We ran HSE06 on a complex of a substitutional calcium impurity at the gallium site and a substitutional calcium impurity at the gallium site (Ca_{Ga}–Ca_{Ga}) in GaN (charge -1, spin 1/2, about Cs symmetry, nucleus: Ca with 4 N at 2.20 to 2.24 Å, part of the defect, 2.24 Å from the atom with the most spin) and found that its ⁴³Ca quadrupolar coupling constant CQ is -3.10 MHz, its η_EFG is 0.61, its atomic spin population (Voronoi partitioning) is 0.037 electrons, its site-projected net spin of s character (PAW sphere) is 0.006 electrons, its site-projected net spin of p character (PAW sphere) is 0.009 electrons and its d-orbital spin population in the atom's PAW sphere is 0.023 electrons.

We ran r2SCAN on HSE06 geometries on a complex of a substitutional calcium impurity at the gallium site and a hydrogen interstitial (Ca_{Ga}–H_{i}) in monoclinic Ga2O3 (charge +1, spin 1/2, on the Ga site with 6 O at a mean 2.00 Å, about C1 symmetry, nucleus: Ca with 6 O at 2.14 to 2.31 Å, part of the defect, 2.31 Å from the atom with the most spin) and found that its ⁴³Ca quadrupolar coupling constant CQ is 4.00 MHz and its atomic spin population (Voronoi partitioning) is -0.003 electrons.

When a complex of a substitutional carbon impurity at the oxygen site and a substitutional calcium impurity at the aluminum site (C_{O}–Ca_{Al}) in alpha-Al2O3 (charge 0, spin 1/2, about C1 symmetry, nucleus: Ca with 5 O at 2.10 to 2.48 Å and 1 C at 2.31 Å, part of the defect, 2.31 Å from the atom with the most spin) is calculated with DD-PBE0 on HSE06 geometries (remark: this charge is never the stable one), the ⁴³Ca quadrupolar coupling constant CQ is -5.37 MHz and the atomic spin population (Voronoi partitioning) is 0.006 electrons.

We ran DD-PBE0 on HSE06 geometries on Be on Al's site next to Ca on Al's site in wurtzite AlN [P63mc] (charge -1, spin 1/2, about C1 symmetry, nucleus: Ca with 5 N at 2.18 to 2.92 Å, part of the defect, 2.21 Å from the atom with the most spin) and found that its ⁴³Ca quadrupolar coupling constant CQ is -2.40 MHz and its atomic spin population (Voronoi partitioning) is 0.051 electrons.